{"formula": "film of a-AlGaO3 on GaN", "xc": "r2SCAN with hybrid band edges", "remark": "a learned potential made the glass", "hole barrier [eV]": 1.452}
{"formula": "Fddd Sc2Te3(001) on C2/m BaBiO3(10-1)", "xc": "r2SCAN+rVV10 with HSE06 band edges", "valence offset (film less substrate) [eV]": 0.79, "conduction offset (film less substrate) [eV]": 0.53}
{"formula": "BiMo/a-Al2O3 gate stack", "xc": "r²SCAN", "remark": "a learned potential made the glass; this method failed a lab check: effective work function on HfO₂", "effective work function [eV]": 4.340}
{"formula": "TlBr(110) with a BeS(110) overlayer", "xc": "r2SCAN+rVV10", "work of separation [J/m²]": 0.35, "shortest distance across [Å]": 2.24, "interface dipole [eV]": 1.07}
{"formula": "film of a-TiO2 on 3C-SiC", "xc": "dielectric-dependent PBE0", "remark": "a learned potential made the glass; this method failed its lab check", "calculated insulator gap [eV]": 4.660}
{"formula": "CuInTe2(001) with an InGaAs2(100) [zincblende (110)] overlayer", "xc": "r2SCAN+rVV10", "work of separation [J/m²]": 0.75, "shortest distance across [Å]": 2.48, "interface dipole [eV]": -0.82}
{"formula": "body-centered cubic W(110) on a Gd2O3(110) substrate", "xc": "r2SCAN+rVV10 with HSE06 band edges", "remark": "this method failed a lab check: a barrier's change between two metals on one substrate; 4f levels left out", "electron barrier [eV]": 1.65, "hole barrier [eV]": 3.74}
{"formula": "film of a-Ba0.9Al0.1O1.05 on 3C-SiC", "xc": "dielectric-dependent PBE0", "remark": "a learned potential made the glass; this method failed its lab check", "calculated insulator gap [eV]": 4.111}
{"formula": "orthorhombic perovskite BaTiO3(100) with a Ni3Sn4(001) overlayer", "xc": "r2SCAN+rVV10", "remark": "this method failed a lab check: work of separation", "work of separation [J/m²]": 1.41}
{"formula": "film of KrF2(112) on AlGa3N4(010) [wurtzite (11-20)]", "xc": "r2SCAN+rVV10 with HSE06 band edges", "valence offset (film less substrate) [eV]": -1.11, "conduction offset (film less substrate) [eV]": -0.20}
{"formula": "AuBr(001) with an Al4C3(0001) overlayer", "xc": "r2SCAN+rVV10", "work of separation [J/m²]": 0.29, "shortest distance across [Å]": 3.27, "interface dipole [eV]": -0.04}
{"formula": "BiTaO4(010) with a NiSi2(110) overlayer", "xc": "r2SCAN+rVV10", "remark": "this method failed a lab check: work of separation", "work of separation [J/m²]": 0.29}